DFT results

According to PET-OMat-S (machine-learned potential), the (010) facet of AgAlCdTe₃ [Cm, no. 8] (8.9 Å thick film) has a surface energy of 0.19 J/m².
At the HISS level, the (110) facet of Mg₄ScZn₅ [P4/mmm, no. 123] (9.2 Å thick film) (remark: doubtful: it includes the strain energy of another functional's geometry) shows a surface energy of 0.86 J/m².
According to PBEsol, the (101̄0) facet of Ga₃Mg₂Pd [P6₃/mmc, no. 194] (4.5 Å thick film) has a surface energy of 0.90 J/m².
At the PBEsol level, the (101) facet of HfPd₄Zn₅ [P4/mmm, no. 123] (12.1 Å thick film) shows a surface energy of 1.80 J/m².
According to HSEsol, the (010) surface of Zr2Ti3Ge4 [P21/c] (13.8 Å film) (remark: doubtful: it includes the strain energy of another functional's geometry) has a surface energy of 2.40 J/m².
According to PBEsol, the (112̄0) facet of Al₂GdSi₂ [P3̄m1, no. 164] (6.3 Å thick film) has a surface energy of 1.19 J/m².
According to PBEsol, the (101) facet of B₂Cr₃ [P4/mbm, no. 127] (5.1 Å thick film) (remark: doubtful) has a surface energy of 4.03 J/m².
According to PBEsol, the (001) facet of NbRu₆Ti₅ [Immm, no. 71] (19.5 Å thick film) has a surface energy of 2.74 J/m².